LiMg2TcN4 [Pna21]
functional: r²SCAN with independent particles and HSE06's gap, at long wavelengths
independent-particle birefringence Δn in the long-wavelength limit: 0.032
independent-particle refractive index in the long-wavelength limit: 2.41

Hg2SnSe4 [I-4, No. 82]
functional: r²SCAN+rVV10 with independent particles and HSE06's gap, at long wavelengths
independent-particle birefringence Δn in the long-wavelength limit: 0.037
independent-particle refractive index in the long-wavelength limit: 3.01

InI [Pm-3m]
functional: r²SCAN+rVV10 with independent particles and HSE06's gap, at long wavelengths
independent-particle birefringence Δn in the long-wavelength limit: 0.000
independent-particle refractive index in the long-wavelength limit: 2.83

calcium azide (Ca(N3)2) [Fddd, No. 70]
functional: r²SCAN+rVV10 with independent particles and HSE06's gap, at long wavelengths
independent-particle birefringence Δn in the long-wavelength limit: 0.669
independent-particle refractive index in the long-wavelength limit: 1.94

CsZn2AsH2 [P-3m1, No. 164]
functional: r²SCAN+rVV10 with independent particles and r²SCAN+rVV10's gap, at long wavelengths
independent-particle birefringence Δn in the long-wavelength limit: 0.565
independent-particle refractive index in the long-wavelength limit: 2.77

Hg6(PF6)Te4F3 [P1, No. 1]
functional: r²SCAN with independent particles and HSE06's gap, at long wavelengths
independent-particle birefringence Δn in the long-wavelength limit: 0.130
independent-particle refractive index in the long-wavelength limit: 2.00

Hg3Nb2O2F8 [P1, No. 1]
functional: r²SCAN+rVV10 with independent particles and HSE06's gap, at long wavelengths
independent-particle birefringence Δn in the long-wavelength limit: 0.725
independent-particle refractive index in the long-wavelength limit: 2.10

SrGaSnH [P3m1]
functional: r²SCAN with independent particles and G0W0's gap, at long wavelengths
independent-particle birefringence Δn in the long-wavelength limit: 0.675
independent-particle refractive index in the long-wavelength limit: 3.56

GaAsO4 [P21/c]
functional: r²SCAN+rVV10 with independent particles and HSE06's gap, at long wavelengths
independent-particle birefringence Δn in the long-wavelength limit: 0.072
independent-particle refractive index in the long-wavelength limit: 1.96

GeCN2 [P2/c, No. 13]
functional: r²SCAN with independent particles and HSE06's gap, at long wavelengths
independent-particle birefringence Δn in the long-wavelength limit: 0.828
independent-particle refractive index in the long-wavelength limit: 2.10

potassium oxide (K2O) [Pnma, No. 62]
functional: r²SCAN with independent particles and HSE06's gap, at long wavelengths
independent-particle birefringence Δn in the long-wavelength limit: 0.017
independent-particle refractive index in the long-wavelength limit: 1.72

NaNbTe2 [R3m, No. 160]
functional: r²SCAN+rVV10 with independent particles and G0W0's gap, at long wavelengths
independent-particle birefringence Δn in the long-wavelength limit: 0.860
independent-particle refractive index in the long-wavelength limit: 3.67

Ca3SbAs [R-3, No. 148]
functional: r²SCAN with independent particles and r²SCAN's gap, at long wavelengths
independent-particle birefringence Δn in the long-wavelength limit: 0.054
independent-particle refractive index in the long-wavelength limit: 2.75

SnSb2Te4 [R-3m, No. 166]
functional: r²SCAN+rVV10 with independent particles and HSE06's gap, at long wavelengths
independent-particle birefringence Δn in the long-wavelength limit: 0.466
independent-particle refractive index in the long-wavelength limit: 6.46

CsBr4Cl [Cmcm]
functional: r²SCAN+rVV10 with independent particles and HSE06's gap, at long wavelengths
independent-particle birefringence Δn in the long-wavelength limit: 0.720
independent-particle refractive index in the long-wavelength limit: 2.05

NaLi2LaAs2 [P-3m1, No. 164]
functional: r²SCAN with independent particles and G0W0's gap, at long wavelengths
independent-particle birefringence Δn in the long-wavelength limit: 0.004
independent-particle refractive index in the long-wavelength limit: 3.02